First-principles data

Q: What does r2SCAN give for a Ga atom (bonded to 4 O; 3.17 Å from the defect) at an O vacancy (charge 0; the missing O was bonded to 3 Ga; nearest metals Ga at 1.4 Å, Ga at 1.6 Å, Ga at 2.8 Å, Ga at 3.2 Å and Ga at 3.4 Å) in amorphous In-Ga mixed oxide with a molar In-to-Ga ratio of 1:5 (remark: such values missed their lab check; a learned potential made the glass)?
A: The quadrupole coupling C_Q of ⁷¹Ga is -16.7 MHz and the field-gradient asymmetry η is 0.60.

Q: What does r2SCAN give for a Ga atom (bonded to 4 O at 1.81 to 2.02 Å) in amorphous Ga-Zn oxide (Ga:Zn = 5:1) (defect-free, quenched sample 8) (remark: such values missed their lab check; a learned potential made the glass)?
A: The quadrupole coupling C_Q of ⁷¹Ga is 38.9 MHz and the field-gradient asymmetry η is 0.46.

Q: What does r2SCAN give for a Ga atom (bonded to 4 O at 1.81 to 1.86 Å) in In-Ga-Zn oxide (amorphous, 1:2:1 metal atomic ratio) (pristine structure from quench run 5) (remark: such values missed their lab check; a learned potential made the glass)?
A: The quadrupole coupling C_Q of ⁷¹Ga is -10.4 MHz and the field-gradient asymmetry η is 0.79.

Q: What does LAK on r²SCAN geometries give for a Ga atom (bonded to 4 O; 3.57 Å from the defect) at interstitial H (charge -1; as H on metal; nearest metals Zn at 1.6 Å, Zn at 1.6 Å, Ga at 3.0 Å, Zn at 3.5 Å and Zn at 3.6 Å) in amorphous Ga-Zn mixed oxide with a molar Ga-to-Zn ratio of 1:2 (remark: such values missed their lab check; a learned potential made the glass; usually not the lowest form at this charge; includes a lasting rearrangement of the glass)?
A: The quadrupole coupling C_Q of ⁷¹Ga is -15.5 MHz.

Task: estimate the HSE06 on r²SCAN geometries result for a Ga atom (bonded to 4 O at 1.83 to 1.87 Å) (the 2nd highest in coupling of 3 such) in amorphous Ga-Zn oxide (Ga:Zn = 2:1) (defect-free, quenched sample 4) (remark: such values missed their lab check; a learned potential made the glass).
Answer: quadrupole coupling C_Q of ⁷¹Ga 11.7 MHz

Task: estimate the LAK on r²SCAN geometries result for a Ga atom (with a share of the trapped electrons; neighbours O at 1.90, 1.93 and 2.04 Å; nearest metal Zn at 2.60 Å; 1.69 Å from the defect) at an O vacancy (charge 0; the missing O was bonded to 1 In, 1 Ga and 1 Zn; nearest metals Ga at 1.7 Å, Zn at 1.9 Å, In at 2.4 Å, Zn at 3.0 Å and Zn at 3.5 Å) in In-Ga-Zn oxide (amorphous, 4:2:3 metal atomic ratio) (remark: such values missed their lab check; a learned potential made the glass; the sign means little, as η is near 1).
Answer: quadrupole coupling C_Q of ⁷¹Ga -26.9 MHz and field-gradient asymmetry η 0.93

Q: What does HSE06 on r²SCAN geometries give for a Ga atom (with a share of the trapped electrons; neighbours O at 1.90, 1.93 and 1.94 Å; nearest metal Ga at 2.62 Å; 1.71 Å from the defect) at an O vacancy with one H 2.3 Å away (charge -1; as H on metal; the missing O was bonded to 1 In and 3 Ga; the metals nearest to the vacant site are Ga at 1.6 Å, Ga at 1.7 Å, Ga at 2.3 Å, In at 2.7 Å and Ga at 3.3 Å) in amorphous In-Ga mixed oxide with a molar In-to-Ga ratio of 1:2 (remark: such values missed their lab check; a learned potential made the glass; metals trap two of the electrons, and in HSE06 such forms are almost never as stable as charge +1; the sign means little, as η is near 1)?
A: The quadrupole coupling C_Q of ⁷¹Ga is 18.3 MHz and the field-gradient asymmetry η is 0.97.

Task: estimate the LAK on r²SCAN geometries result for a Ga atom (bonded to 4 O; 3.54 Å from the defect) at interstitial H (charge +1; as a hydroxyl; nearest metals Ga at 2.6 Å, In at 2.7 Å, In at 2.7 Å, Ga at 3.0 Å and Zn at 3.4 Å) in a-InGaZnO4 (remark: such values missed their lab check; a learned potential made the glass; includes a lasting rearrangement of the glass).
Answer: quadrupole coupling C_Q of ⁷¹Ga -9.0 MHz